Task: estimate the vdW-DF-cx result for a (110) slab of Mo2 Ni1 Rh1 [Pmmm, no. 47] (thickness t = 4.4 Å) (remark: doubtful: it includes the strain energy of another functional's geometry).
Answer: γ_surf 2.9 J/m²

Q: What does PBEsol give for the (11-20) surface of CsPbTlBr6 [P312] (7.5 Å film)?
A: The γ_surf is 0.1 J/m².

Q: What does PBEsol give for a (110) slab of Al1 Cu1 Ge1 [F-43m, no. 216] (thickness t = 10.1 Å)?
A: The γ_surf is 1.1 J/m².

Q: What does r²SCAN give for a (10-10) slab of Ag1 Ca3 Ga3 Sn2 [P-62m, no. 189] (thickness t = 18.8 Å)?
A: The γ_surf is 0.8 J/m².

Q: What does HSEsol give for a (111) slab of B1 Ir6 Zr2 [Fm-3m, no. 225] (thickness t = 13.9 Å) (remark: doubtful: it includes the strain energy of another functional's geometry)?
A: The γ_surf is 2.9 J/m².

Q: What does r²SCAN give for a (11-20) slab of Al1 La2 Pt1 [R3m, no. 160] (thickness t = 6.8 Å)?
A: The γ_surf is 1.1 J/m².

Q: What does r²SCAN give for a (010) slab of C2 Ta1 Zr1 [Pmmn, no. 59] (thickness t = 6.8 Å)?
A: The γ_surf is 1.6 J/m².

Q: What does vdW-DF give for a (11-20) slab of Ga1 N2 Y1 [P3m1, no. 156] (thickness t = 3.5 Å) (remark: doubtful: it includes the strain energy of another functional's geometry)?
A: The γ_surf is 1.0 J/m².